Ba2InO3Br (space group No. 129)
functional: r2SCAN meta-GGA
mean atomic volume: 20.2 A^3/atom

Ti3VB4 (space group Cm)
functional: DFT (PBEsol)
mean atomic volume: 10.0 A^3/atom

MgGa2Se2S2 (space group No. 5)
functional: DFT-LDA
mean atomic volume: 22.4 A^3/atom

Ag3CuRu2 (space group No. 38), +0.75% biaxial strain in the (001) plane
functional: CHGNet 0.3.0 (machine-learned potential)
mean atomic volume: 16.0 A^3/atom

Ni2AuSn (space group No. 40), at 4 GPa
functional: r2SCAN meta-GGA
mean atomic volume: 14.3 A^3/atom

Sc3RuIr2Ga3 (space group No. 189)
functional: DFT (PBEsol)
mean atomic volume: 16.2 A^3/atom

Ir2NiCuAl4 (space group No. 38)
functional: r2SCAN+rVV10
mean atomic volume: 12.9 A^3/atom

Cd6MgZnS6Se2 (space group Fmm2), +2.4% biaxial strain in the (010) plane
functional: r2SCAN meta-GGA
mean atomic volume: 25.7 A^3/atom